- neodymium-doped HfO$_{2}$ in the polar Pca2_1 phase, Nd on 6.25% of cation sites with compensating V_O on 1.56% of O sites, (111) film at +2% biaxial strain, one quasi-random Hf30Nd2O63 cell, uniform polarization reversal with oxygen crossing the cation planes, through Pbcm: r2SCAN+rVV10 mean travel of the anions relative to the cations 0.749 Å, effective charge of an anion over its travel -2.04 e
- InF$_{3}$(01-12) facet, reaction In* + en(g) → In(en)* (en = ethylenediamine) at a top In atom (originally bonded to 6 F), 1.17 nm² cell: RPBE//r2SCAN+rVV10 (remark: not checked against measurements) reaction energy of the ligand's uptake -1.28 eV
- first intermediate (IM1) of the aqueous Si(OH)$_{2}$F-OSiH$_{3}$ + H$_{3}$PO$_{4}$ reaction (Si–O cleavage, SiO$_{2}$ cluster model), 1 further explicit water, etchant at 1 mol/L, associative path; at this point: adduct: ωB97M-V/SMD//B3LYP-D4 Si-O Wiberg bond order (bond to the leaving group) 0.70, intrinsic atomic orbital charge on the central Si 1.93 e, intrinsic atomic orbital charge on the leaving O -1.02 e
- amorphous HfO$_{2}$/monolayer WSe$_{2}$ stack, Hf atom (bonded to 5 O at 2.00 to 2.11 Å; 2.0 Å from the defect's centre; 6.2 Å into the amorphous HfO2 from the interface) at an O vacancy (charge 0; 6.4 Å into the amorphous HfO2 from the interface) in a stack: HSE06 ΔSCF on HSE06+D3(BJ) geometries (remark: atoms' shifts narrowly missed their lab check; one small model of the interface; the frozen core made Hf's shifts 21% too large in test molecules) core-level Hf 4f binding-energy shift (relative to the mean line inside the amorphous HfO2 without the defect) -0.66 eV
- C2H5 adsorbed on Ru(0001) precovered with 1.3 dmpd per nm², 1.59 nm² cell, dmpd: 2,4-dimethylpentadienyl: RPBE//rev-vdW-DF2 (remark: the same calculation in rev-vdW-DF2 missed its lab check on clean surfaces; the clean surface's cell may differ in width) change in adsorption energy from the clean surface (positive if weaker) 0.22 eV
- Pca2₁ Hf$_{0.5}$Zr$_{0.5}$O$_{2}$, (011) film at -3% biaxial strain, one quasi-random Hf16Zr16O64 cell, lowest unconstrained path found for polarization reversal in 32 formula units: r2SCAN+rVV10 (remark: not checked against measurements; the path passes a structure below both polar states) switching barrier 15.7 meV per formula unit
- HfO$_{4}$Zr (No. 7), Rh atom occupying a Hf lattice site, net spin 0 μB at charge -3 and 1 μB at charge -4, in a metastable form at charge -3: HISS (remark: it has rearranged away from the named sites; one charge is never the lowest (negative U)) mass-weighted displacement ΔQ between the charge states (-3/-4) 4.32 amu^½ Å, largest displacement of an atom between the charge states (-3/-4) 0.53 Å
- bare bixbyite In2O3(111), surface O atom (bonded to 2 In, and to O of the adsorbate; 0.2 Å above the adsorbate-free surface's top heavy atom) beside adsorbed atomic O, coverage 0.56 per nm²: HSE06 ΔSCF on r2SCAN+rVV10 geometries (remark: a bond of the surface opens) core-level O 1s binding energy (from the vacuum level of the adsorbate-free surface, calibrated to one measured line) 536.05 eV, core-level O 1s binding-energy shift (relative to the substrate's own line) 1.15 eV
- diamond cubic Si (No. 227), interstitial C atom, net spin 1 μB at charge +1 and 0 μB at charge 0: DFT-HSE06 (remark: such barriers missed their lab check, and real ones can be far lower) classical capture barrier from the configuration-coordinate curves (electron capture at charge +1) 1.25 eV, Marcus capture barrier (electron capture at charge +1) 1.19 eV, classical capture barrier from the configuration-coordinate curves (hole capture at charge 0) 0.14 eV, Marcus capture barrier (hole capture at charge 0) 0.11 eV
- wurtzite OZn (No. 186), vacancy–Na complex (Vac$_{O}$–Na$_{Zn}$), charge 0, spin 1/2, about Cs symmetry, nucleus: Na with 3 O at 2.16 to 2.18 Å, part of the defect, 3.27 Å from the atom with the most spin: DFT-HSE06 (remark: this charge is never the stable one) quadrupole coupling eQVzz/h of ²³Na 5.36 MHz, field-gradient asymmetry η 0.17, net spin on the atom (in its Voronoi cell) 0.094 electrons, net s spin on the atom (in its PAW sphere) 0.006 electrons, net p spin on the atom (in its PAW sphere) 0.006 electrons
- the aqueous equilibrium [Mn(C6H6O7)(H2O)3] + H2O ⇌ [Mn(C6H5O7)(H2O)4]⁻ + H⁺, ligand, in any protonation state: citrate: r2SCAN-D4/SMD//B3LYP-D4 with 12 explicit outer waters (remark: the same calculation in ωB97M-V/SMD missed its lab check; the method's mean absolute error on like measurements is 2.6 log units) pKa at 25 °C 1.2
- monoclinic HfO2(001) between Ti3AlC(001) electrodes, added C atom (bonded to 1 Al at 2.01 Å, 2 Hf at 2.11 to 2.20 Å and 2 Ti at 2.19 to 2.59 Å; 1.5 Å outside the electrode's outer plane) at C on O's site (1.5 Å outside the electrode's outer plane) in a stack: r2SCAN ΔSCF (remark: atoms' shifts narrowly missed their lab check; one small model of the interface; atoms move off their sites; the stack's own moments are left out) core-level C 1s binding energy (from the Fermi level, calibrated to one measured line) 282.24 eV, core-level C 1s binding-energy shift (relative to the mean line inside the electrode without the defect) 0.25 eV
- low-cristobalite SiO$_{2}$(101) (single-silanol coverage: 4.9 nm⁻²), band of the twist of CH2 bonded to C and N (mixed with the twist of CH2 bonded to two C; the lower in wavenumber of 2 such; one mode per cell) at the reacting site after the step O-H* + SiMe3(NC4H8) → O-SiMe2(NC4H8)* + CH4, 1.6 nm² cell: DFT-PBEsol (remark: not checked against measurements; the product may have lower forms; rough, from few k-points) infrared intensity (per cell, summed over both in-plane directions) 3.5 km/mol
- Rh(acac)(CO)$_{2}$* → Rh(CH$_{3}$C(O)CHC(CH$_{2}$)O)(CO)$_{2}$* + H* on Rh(111) with an Zn precoverage of 15.9 per nm², 1.57 nm² cell, acac: acetylacetonate: rev-vdW-DF2 C-H distance in the transition state (breaking bond) 2.03 Å, magnitude of the transition state's imaginary frequency (rigid slab) 120 cm-1, net Bader charge on the adsorbate in the transition state -0.86 e, zero-point correction to the forward barrier -0.21 eV
- diffusion of Sb along the Σ11 (113)[1-10] symmetric tilt GB in fcc Ir: DFT-r2SCAN (remark: this method missed its lab check) activation energy including any defect formation (along [1-10]) 2.48 eV, activation energy including any defect formation (along [33-2]) 3.65 eV, activation energy in the easiest direction minus the bulk's -1.27 eV, activation energy in the easiest direction minus the bulk's, plus the segregation energy -1.90 eV
- InGaZnO4 (P2/m), Mn on Ga's site, Ga and Zn ordered in rows, charge -1, spin 5/2, about Cs symmetry, nucleus: In with 6 O at 2.15 to 2.22 Å, 3.63 Å from the atom with the most spin, mean of 2 alike: PBEsol on HSE06 geometries (remark: the isotropic part lacks core polarization) isotropic ¹¹⁵In hyperfine coupling a 20.6 MHz, axial ¹¹⁵In hyperfine coupling b (A∥ = a + 2b) 0.51 MHz
- the reaction Mo(PhEt)2* → Mo(PhEt)* + PhEt* on Mo(321) precovered with 0.6 PhEt per nm², 1.67 nm² cell, PhEt: ethylbenzene: harmonic transition-state theory on optB88-vdW//rev-vdW-DF2 (remark: the same calculation in rev-vdW-DF2 missed its lab check on clean surfaces' barriers; any barrier to entering the layer is left out; may be too fast, as any rise to the separated fragments isn't counted) log10 of the reaction probability per collision from the gas (300 °C, if the layer doesn't block it) 0.0
- W2N (I41/amd), Si on W's site: DFT-r2SCAN Bader charge of Si 1.05 e, magnetic moment of Si 0 μB, relaxation volume 0.7 Å³, shortest Si-N distance 1.75 Å
- Sc/P co-substituted Pca2₁ Hf$_{0.5}$Zr$_{0.5}$O$_{2}$ (Sc on 6.25% of cation sites, P on 6.25% of cation sites), stress-free, one quasi-random Hf14Zr14Sc2P2O64 cell, single domain, axis 1 the long one and 3 along the polarization as counted from fluorite: DFT-HSE06 (remark: not checked against measurements; linear only in small strains; functionals disagree widely) piezoelectric constant e33 -0.13 C/m²
- a free-standing (001) film of 6 cation layers cut from monoclinic (P21/c) ZrO2, 2×1 cell, bare, doped with 1 Al for Zr and 1 F for O per 54 Å² cell, dopants in the second cation layer: r2SCAN+rVV10 (remark: not checked against measurements; the k-mesh can miss a band edge) ionisation energy (face near the dopants) 8.07 eV, ionisation energy (far face) 8.11 eV, electron affinity (face near the dopants) 3.75 eV, electron affinity (far face) 3.79 eV, calculated band gap (counting any surface states) 4.32 eV
- gaseous Zr(NCO)(NMe2)3, name: tris(dimethylamido)(isocyanato)zirconium: ωB97M-V//ωB97X-D3(BJ) (remark: not checked against measurements) vertical ionization energy 8.20 eV, adiabatic ionization energy 7.35 eV, adiabatic electron affinity 0.04 eV, anion vertical detachment energy 0.80 eV
- gas-phase ligand exchange Rh(hfac)(CO)2 + SiH(CH3)3 → RhH(CO)2 + Si(CH3)3(OC(CF3)(CHC(CF3)(O))), hfac: hexafluoroacetylacetonate: transition-state theory with Eckart tunneling on ωB97M-V//ωB97X-D3(BJ) (remark: not checked against measurements) log10 of the reaction probability per collision (100 °C, high-pressure limit) -18.5, log10 of the reaction probability per collision (200 °C, high-pressure limit) -15.9, log10 of the reaction probability per collision (300 °C, high-pressure limit) -14.2, log10 of the reaction probability per collision (400 °C, high-pressure limit) -13.0
- amorphous indium gallium oxide with an atomic In:Ga ratio of 2:1, O atom (bonded to 2 In and 1 Ga at 1.84 to 2.15 Å), defect-free, quenched sample 3: r2SCAN with semicore states (remark: such values missed their lab check; a learned potential made the glass) quadrupole coupling C_Q of ¹⁷O 3.77 MHz
- GaSb (F-43m) with Bi replacing 3.12% of the Sb atoms (5.5×10²⁰ cm⁻³), periodic array of neutral dopants, at the undoped r2SCAN+rVV10 lattice, no spin-orbit coupling: TASK on r2SCAN geometries (remark: not checked against measurements) number of free carriers per dopant in the host's bands 0.00
- gaseous Ni(N2), name: (dinitrogen)nickel: G0W0@ωB97X-D3(BJ)//ωB97X-D3(BJ) (remark: not checked against measurements) binding energy of occupied level 1 (counted from the highest, with levels of like energy grouped) 6.9 eV, binding energy of occupied level 2 (counted from the highest, with levels of like energy grouped) 7.0 eV, binding energy of occupied level 3 (counted from the highest, with levels of like energy grouped) 7.4 eV, binding energy of occupied level 4 (counted from the highest, with levels of like energy grouped) 15.4 eV, binding energy of occupied level 5 (counted from the highest, with levels of like energy grouped) 16.0 eV, binding energy of occupied level 6 (counted from the highest, with levels of like energy grouped) 19.7 eV
- bare, unpassivated (101) surface of the anatase polymorph of TiO$_{2}$, surface Ti atom (bonded to 5 O, and to C of the adsorbate; 0.7 Å below the adsorbate-free surface's top heavy atom) beside intact adsorbed pyrrole, coverage 0.86 per nm²: HSE06 ΔSCF on r2SCAN+rVV10 geometries (remark: its calibration, in a metal, may not carry over; less sure, as electrons probably drifted into a level that the hole pulls down; less sure for a transition metal in a compound) core-level Ti 2p3/2 binding energy (from the vacuum level of the adsorbate-free surface, calibrated to one measured line) 463.50 eV
- A-La$_{2}$O$_{3}$, Si–Hf complex (Si$_{La}$–Hf$_{La}$), charge +2: DFT-r2SCAN (remark: such values missed their lab check) initial-state O 1s binding-energy shift from the perfect crystal (one atom 4.4 Å from the defect's centre) -0.25 eV
- (Mg, Si)-codoped w-AlN with Mg on 8.33% and Si on 8.33% of cation sites, (0001) film at -3% biaxial strain, one quasi-random Al40Mg4Si4N48 cell, lowest unconstrained path found for polarization reversal in 48 formula units: r2SCAN+rVV10 (remark: not checked against measurements) switching barrier 92.8 meV per formula unit
- a single Mg adatom at a close-packed step of Ag(100): transition-state theory on r2SCAN+rVV10 (remark: this method missed its lab check on barriers) rate per path of hopping along the step's foot (25 °C) 1.8e+08 s⁻¹, rate per path of hopping along the step's foot (100 °C) 1.4e+09 s⁻¹, rate per path of hopping along the step's foot (250 °C) 1.4e+10 s⁻¹, rate per path of hopping along the step's foot (400 °C) 4.8e+10 s⁻¹
- RuTi (No. 221), V_Ru–N complex: RPBE on rescaled r2SCAN geometries (remark: not checked against measurements) log10 of the vacancies per host atom needed to trap half of the N (100 °C) -21.9, log10 of the vacancies per host atom needed to trap half of the N (400 °C) -12.3, log10 of the vacancies per host atom needed to trap half of the N (800 °C) -7.9
- interstitial F at the metastable form of the coincidence interface of C54 TiSi2(001) with N-terminated TiN(111), one solute atom per 1.38 nm², matched at 7:19 surface cells, rotated by 4.2°, TiN strained by -3.1% and -3.6%, with a the shortest axis and c the longest: DFT-r2SCAN (remark: this method missed its lab check; an idealized interface, with no sites tried inside the TiN; the clean interface may be only metastable; the fracture surfaces are metastable; the host has moments that may be an artifact; the conductor would break within itself first) Rice-Wang change in the work of separation per solute atom (negative if embrittling) (solute on the TiN fracture surface) -0.72 eV, change in the work of separation per area (solute on the TiN fracture surface) -0.08 J/m²
- 3C-CSi, H–H complex (H$_{i}$–H$_{i}$), 3C polytype, charge 0, Cs symmetry, local vibrational mode: the 4th highest of 5, a bend or wag of H across its bond to Si: DFT-r2SCAN share of the mode's kinetic energy (on the defect's H nearest to Si) 0.94, angle of the motion from a ⟨110⟩ direction (for the defect's H nearest to Si) 5 degrees